DFT results

r2SCAN meta-GGA predicts that orthorhombic Ag4O2N2S (space group No. 33) has a c-axis hole effective mass of 0.75 m_0, a hole effective mass along a of 1.2 m_0 and a mh* (∥ b) of 2.0 m_0. r2SCAN meta-GGA predicts that TaRh9Sn2 (space group P4/mmm) has a nearest-neighbour spacing d(Rh–Rh) of 2.71 Å, a shortest Ta–Rh bond length of 2.71 Å and a shortest Rh–Sn bond length of 2.76 Å. r2SCAN meta-GGA gives tetragonal Co2RhGa3 (space group No. 123) a bare plasma frequency ωpl of 4.22 eV, a vF,rms of 5.93 ×10⁵ m/s, a figure of merit ρ0λ of 17.6 ×10⁻¹⁶ Ω m², a min. plasma freq. of 2.98 eV, an ωp,max of 4.72 eV and a resistivity–mean free path product along the best axis of 13.8 ×10⁻¹⁶ Ω m². r2SCAN meta-GGA predicts that monoclinic Ca2Ag3Sn2 (space group No. 12) has a modulus of rigidity of 25.7 GPa, a tensile modulus of 66.8 GPa, a Poisson's ratio ν of 0.30, a theoretical density of 6.34 g cm⁻³, a K of 56.2 GPa and a universal elastic anisotropy index of 0.33. r²SCAN+rVV10 predicts that Ba3Au8Bi3 (space group C2/m) has a Ba 5d projected DOS at the Fermi level (states/eV per Ba atom) of 0.34, an Au 5d projected DOS at the Fermi level (states/eV per Au atom) of 0.089, a Bi 6s projected DOS at the Fermi level (states/eV per Bi atom) of 0.019 and a Bi 6p projected DOS at the Fermi level (states/eV per Bi atom) of 0.60. r2SCAN meta-GGA predicts that tetragonal LaMgSi (space group No. 139) has a number of 5d electrons per lanthanum atom in filled states of 2.4, a centre of gravity of the occupied La 5d states with respect to the Fermi energy of -1.83 eV, a number of 4f electrons per lanthanum atom in filled states of 0.1, a centre of gravity of the occupied La 4f states with respect to the Fermi energy of -1.25 eV, a number of 3p electrons per silicon atom in filled states of 3.4 and a centre of gravity of the occupied Si 3p states with respect to the Fermi energy of -1.84 eV. r2SCAN meta-GGA predicts that cubic RaSrHfSnO6 (space group No. 216) has a number of 2p electrons per oxygen atom in filled states of 5.1 and an occupied O 2p band centre relative to the VBM of -1.73 eV. r2SCAN meta-GGA predicts that tetragonal VFe5Al4 (space group No. 123) has a modulus of rigidity of 96.2 GPa, a tensile modulus of 240 GPa, a Poisson's ratio ν of 0.25, a theoretical density of 5.88 g cm⁻³, a K of 158 GPa and a universal elastic anisotropy index of 0.40. r²SCAN shifted to the HSE06 gap predicts that Ca2BiRhO6 (space group P21/c) has a RI at 589 nm (along c) of 3.99, a b-axis refractive index at 589 nm of 4.29 and a n(589 nm) for E ⊥ bc of 4.41. r2SCAN meta-GGA gives tetragonal Cu2FeInS4 (space group No. 121) an average Bader charge of Cu of 0.57 e, an average Bader charge of Fe of 1.19 e, an average Bader charge of In of 1.33 e and an average Bader charge of S of -0.91 e. r²SCAN+U gives brownmillerite-type Ca2Co2O5 (space group No. 57) a bare plasma frequency ωpl of 1.40 eV, a vF,rms of 3.24 ×10⁵ m/s, a figure of merit ρ0λ of 90.7 ×10⁻¹⁶ Ω m², a min. plasma freq. of 1.20 eV, an ωp,max of 1.54 eV and a resistivity–mean free path product along the best axis of 86.4 ×10⁻¹⁶ Ω m². r²SCAN+rVV10 predicts that monoclinic C21H15ClO (space group No. 9) has a c-axis hole effective mass of 34 m_0. r2SCAN meta-GGA predicts that tetragonal KSrZn2F8 (space group No. 82) has an atomic volume of 15.1 A^3/atom. HSE06 hybrid DFT gives rhombohedral Ag6NiF12 (space group No. 148) a calculated Eg (one spin channel) of 4.26 eV. r2SCAN meta-GGA predicts that RuMo2Se4 (space group P-1) has a stiffness matrix element C24 of -3.2 GPa, a stiffness matrix element C25 of 2.4 GPa, a stiffness matrix element C26 of -4.5 GPa, a stiffness matrix element C34 of 2.6 GPa, a stiffness matrix element C35 of -12.3 GPa and a stiffness matrix element C36 of 1.3 GPa. r2SCAN meta-GGA gives ScMg2Pd (space group F-43m) a number of 3d electrons per scandium atom in filled states of 2.1, a centre of gravity of the occupied Sc 3d states with respect to the Fermi energy of -1.49 eV, a number of 4d electrons per palladium atom in filled states of 9.4 and a centre of gravity of the occupied Pd 4d states with respect to the Fermi energy of -3.19 eV. r2SCAN meta-GGA gives cubic calcium nitride fluoride (space group No. 227) a K of 76.3 GPa. r²SCAN+rVV10 predicts that Cs3OBr (space group P63/mmc) has a calculated energy gap of 2.21 eV. r2SCAN meta-GGA predicts that VPdPt14 (space group P4/mmm) has a μ_0M_s of 0.010 T and a spin polarisation at the Fermi level of 15 %. r2SCAN meta-GGA predicts that cubic AuAl7 (space group No. 225) has an Au 5d projected DOS at the Fermi level (states/eV per Au atom) of 0.077 and an Al 3p projected DOS at the Fermi level (states/eV per Al atom) of 0.18. r2SCAN meta-GGA predicts that orthorhombic Pt5Zn2Ga (space group No. 55) has a ρλ along the worst axis of 20.0 ×10⁻¹⁶ Ω m². HSE06 hybrid DFT predicts that tetragonal Al2BiP (space group No. 122) has a calculated energy gap of 1.45 eV. r²SCAN+rVV10 predicts that orthorhombic KHgI3·H2O (space group No. 33) has a number of 3p electrons per potassium atom in filled states of 6.0, an occupied K 3p band centre relative to the VBM of -12.55 eV, a number of 5d electrons per mercury atom in filled states of 10, an occupied Hg 5d band centre relative to the VBM of -6.10 eV, a number of 2p electrons per oxygen atom in filled states of 5.0 and an occupied O 2p band centre relative to the VBM of -4.86 eV. r²SCAN+rVV10 gives monoclinic LiIn2S3I (space group No. 8) a ΔEf of -0.91 eV per atom.